First-principles data

HSE06 on r2SCAN+rVV10 geometries predicts that a freestanding HfO2 membrane with (001) faces and 4 cation layers, derived from the polar oIII polymorph (Pca2_1) (polar axis c, with 1 × (F⁻ added on the positive face and O replaced by F on the negative face) per 26 Å² cell) (remark: not checked against measurements; the k-mesh can miss a band edge) has an ionisation energy of the positively polarised face of 7.10 eV, an IP (P⁻ surface) of 8.19 eV, a P+ surface electron affinity of 2.08 eV, an electron affinity of the negative polar surface of 3.17 eV and a computed energy band gap (counting any surface states) of 5.02 eV. r2SCAN+rVV10 gives a freestanding ZrO2 membrane with (101) faces and 8 cation layers, derived from the polar oIII polymorph (Pca2_1) (polar axis c, with 4 H2O taken up on each face and 1 × (H⁺ taken off on the positive face and H⁺ added on the negative face) per 37 Å² cell) (remark: not checked against measurements; some molecules are loosely bound and turn easily; sensitive to the arrangement of H; the k-mesh can miss a band edge) an ionisation energy of the positively polarised face of 6.20 eV, an IP (P⁻ surface) of 4.91 eV, a P+ surface electron affinity of 2.14 eV, an electron affinity of the negative polar surface of 0.84 eV and a computed energy band gap (counting any surface states) of 4.06 eV. one-shot HSE06 on r2SCAN+rVV10 orbitals and geometries predicts that a free-standing (010) slab of monoclinic (P21/c) Hf0.5Zr0.5O2 with 6 cation layers (Hf and Zr in alternate planes, with 1 × (O replaced by 2 Cl) on each face per 27 Å² cell) (remark: this method missed its lab check; the k-mesh can miss a band edge) has an ionization energy (IE) from the bulk VBM to the higher of the two faces' vacuum levels of 9.29 eV and an ionisation potential from the bulk valence band maximum at the lower-vacuum-level face of 8.89 eV.